Computed values

DFT-r2SCAN gives monoclinic MgCu2GeTe3Se in Cm, no. 8 a mean distance from the Ge site to its 4 nearest neighbours of 2.580 Å.

DFT-r2SCAN gives monoclinic germanium oxide in Cc, no. 9 a mean distance from the Ge site to its 4 nearest neighbours of 1.742 Å.

DFT-r2SCAN gives monoclinic germanium in P2_1/m, no. 11 a mean distance from the Ge site to its 4 nearest neighbours of 2.465 Å.

DFT-r2SCAN gives monoclinic ZnGeAsSb in Cc, no. 9 a mean distance from the Ge site to its 4 nearest neighbours of 2.553 Å.